First-principles data

MACE-MPA-0 (machine-learned potential) run on Pt4Si5V in P3m1, no. 156 finished: atomic volume = 16.1 Å^3/atom
PET-OMAD-S (machine-learned potential) run on AuIn5Sc in P4/mmm, no. 123 finished: lowest optical phonon frequency at Γ (imaginary shown as negative) = 49.05 cm^-1
DFT (PBEsol) run on Al2B6Cd in P6/mmm, no. 191 finished: enthalpy of formation = 0.18 eV per atom
MACE-MPA-0+D3(BJ) (machine-learned potential) run on HgCd4Se2Te3 in R3m finished: enthalpy of formation = -0.37 eV per atom
DFT (PBEsol) run on Ga3MnNi2 in P4/mmm, no. 123 (remark: not the ground state) finished: N(E) within ~0.4 eV of E_F = 0.466 states/eV per atom, arithmetic mean of the Voigt and Reuss shear moduli = 65.11 GPa, isotropic Young's modulus in the Voigt–Reuss–Hill (VRH) scheme = 172.8 GPa, elastic constant C11 = 255.9 GPa, elastic constant C12 = 102.7 GPa, elastic constant C13 = 149.6 GPa
rMS-RPBEl run on Al2Fe8Si in C2/m, no. 12, alternating spin-up and spin-down (010) planes finished: N(E) within ~0.4 eV of E_F = 0.945 states/eV per atom, largest on-site spin moment = 1.883 Bohr magnetons
PET-MAD-S 1.6+D3(BJ) (machine-learned potential) run on F3In2N3Sc2 in C2, no. 5 finished: compression modulus = 119 GPa
DFT (r2SCAN) run on C2PdU2 in I4/mmm, no. 139 finished: magnetic moment = 0.69 μB per atom
DFT (LDA) run on CoPdSn in P4/nmm, no. 129 (remark: doubtful: it includes the strain energy of another functional's geometry) finished: enthalpy of formation = -0.09 eV per atom
hybrid DFT (HSE06) run on F6LiNRb2 in Fm-3m, no. 225 finished: calculated bandgap energy = 4.09 eV
r2SCAN0 run on Cd2Pb3S8Sn3 in Pmm2, no. 25, +1% [100] uniaxial strain finished: calculated direct band gap = 0.905 eV
hybrid DFT (HSE06) run on Co2Cr in Pnma, no. 62 finished: N(E) within ~0.4 eV of E_F = 0.502 states/eV per atom
DFT (PBEsol) run on P2TaTi3 in I4mm, no. 107 (remark: doubtful: the average over energy may be far from the value at the Fermi level itself, and can even change the other way) finished: N(E) within ~0.2 eV of E_F = 0.599 states/eV per atom
PET-OMat-S (machine-learned potential) run on ordered In0.8Al0.2As in Cm, no. 8 finished: arithmetic mean of the Voigt and Reuss shear moduli = 27.87 GPa, isotropic Young's modulus in the Voigt–Reuss–Hill (VRH) scheme = 70.80 GPa, ν (Hill average) = 0.270, Vickers hardness (empirical model) = 4.208 GPa, polycrystalline P-wave velocity = 4.185 km/s, shear sound speed (polycrystalline) = 2.348 km/s
rMS-RPBEl run on CGe3Sn8 in P3m1, no. 156, +3% (0001) biaxial strain finished: calculated bandgap energy = 0.00 eV
hybrid DFT (HSE06) run on Ge2NiPd in P4mm, no. 99 finished: N(E) within ~0.2 eV of E_F = 0.218 states/eV per atom, mean Fermi velocity ⟨v_F⟩ = 8.778 10⁵ m/s
HISS run on Cd3Sn2Se2Te3 in C2/m, -0.75% biaxial strain in the (001) plane finished: N(E) within ~0.2 eV of E_F = 0.034 states/eV per atom
PET-OMat-S (machine-learned potential) run on GeSi2TaW2 in Amm2, no. 38, under an applied pressure of 15 GPa finished: atomic volume = 14.3 Å^3/atom
DFT (r2SCAN) run on MnP2W in P63/mmc, no. 194 finished: calculated bandgap energy = 0.00 eV
DFT (r2SCAN) run on Na2O4RbV in I-42m, no. 121 finished: atomic volume = 15.6 Å^3/atom
rev-vdW-DF2 run on magnesium metagermanate in P4mm, no. 99, in the unit cell of MgTiO3 (remark: doubtful) finished: harmonic average of the effective mass of holes over crystal directions = 1.658 m0
BEEF-vdW run on CaMgSb in I4/mmm, no. 139, -2% [001] uniaxial strain finished: atomic volume = 27.0 Å^3/atom
DFT (r2SCAN) run on Fe2Mn3Ni2 in Imm2, no. 44, under an applied pressure of 15 GPa (remark: doubtful) finished: N(E) within ~0.2 eV of E_F = 0.865 states/eV per atom, spin polarization near the Fermi level = -3.58 %, largest on-site spin moment = 2.700 Bohr magnetons
DFT (PBEsol) run on CsO4Rb2Tc in I-4, no. 82 finished: elastic constant C33 = 23.46 GPa, elastic constant C44 = 11.05 GPa, ν (Hill average) = 0.343, polycrystalline P-wave velocity = 3.043 km/s, shear sound speed (polycrystalline) = 1.489 km/s, θ_D^el = 177.9 K
DFT (r2SCAN) run on Rh4S3Sb4Se in R3, no. 146, +3% (0001) biaxial strain finished: harmonic average of the effective mass of holes over crystal directions = 0.405 m0, strain energy = 24.11 meV per atom, mean biaxial stress (tension positive) = 6.489 GPa
DFT (PBEsol) run on ordered Si0.5Ge0.25Sn0.25 in Pmm2, no. 25, +1.5% (001) biaxial strain finished: strain energy = 3.825 meV per atom, mean biaxial stress (tension positive) = 1.732 GPa
LAK run on SrPtGe3 in I4mm finished: enthalpy of formation = -0.57 eV per atom
DFT (LDA) run on C2H6Cl5TaTe in Cmc21 finished: calculated direct band gap = 1.764 eV
LAK run on Br10KLiSn4 in I422, no. 97 (remark: doubtful: it includes the strain energy of another functional's geometry) finished: enthalpy of formation = -1.20 eV per atom
hybrid DFT (HSE06) run on BWO in Aea2, no. 41, -4.5% equibiaxial strain in (001), other strain components zero (remark: doubtful) finished: electron effective mass m* = 1.53 m0
PBEsol+DMFT run on AlNb6Pb in Pm-3, no. 200 finished: calculated bandgap energy = 0.00 eV
DFT (r2SCAN) run on C3Mo4Ta2 in C2/m, no. 12, -0.8% (001) biaxial strain finished: N(E) within ~0.2 eV of E_F = 0.414 states/eV per atom, strain energy = 2.478 meV per atom, mean biaxial stress (tension positive) = -3.977 GPa